Simulation summary

Calculations on the (11-1) surface of La2O2(O2) (C2/m) with r²SCAN yield a surface energy σ of 0.72 J/m². With r2SCAN+rVV10, we obtain for the (100) surface of tetragonal SrTiO3 (I4/mcm) a surface energy σ of 1.45 J/m². Calculations on a (011)-oriented surface of In2Te5(I) with r2SCAN+rVV10 (remark: may be polar) yield a surface energy σ of 0.36 J/m². With r²SCAN, we obtain for the (001) surface of Co2B (I4/mcm) a surface energy σ of 2.79 J/m². Calculations on the (301) surface of Cs2PdI2Cl4 (I4/mmm) with r2SCAN+rVV10 yield a surface energy σ of 0.25 J/m². Calculations on a (211)-oriented surface of Ga3Ag (#221) with r2SCAN+rVV10 yield a surface energy σ of 0.59 J/m². With r²SCAN, we obtain for a (101)-oriented surface of HfSr2O4 (#55) a surface energy σ of 0.90 J/m². Calculations on the (012) surface of GaO (Pbca) with r²SCAN yield a surface energy σ of 1.23 J/m². Calculations on the (110) surface of AgGaSi2As2P2 (P-4) with r²SCAN (remark: may be polar) yield a surface energy σ of 0.74 J/m². With r²SCAN, we obtain for a (11-2)-oriented surface of CaSrNaGeN3 (#12) a surface energy σ of 0.88 J/m². Calculations on a (010)-oriented surface of Sn2Na2S3 (#8) with r²SCAN yield a surface energy σ of 0.49 J/m². With r²SCAN, we obtain for a (102)-oriented surface of SnScTe (#129) a surface energy σ of 0.38 J/m². Calculations on a (221)-oriented surface of Ag3Li (#221) with r²SCAN yield a surface energy σ of 0.94 J/m². Calculations on a (010)-oriented surface of wurtzite-derived ZnSiN2 with r²SCAN yield a surface energy σ of 2.24 J/m². With r2SCAN+rVV10, we obtain for the (110) surface of chalcopyrite MgSiP2 (I-42d) a surface energy σ of 1.02 J/m². With r2SCAN+rVV10, we obtain for a (01-15)-oriented surface of SnGe7Te8 (#160) a surface energy σ of 0.37 J/m².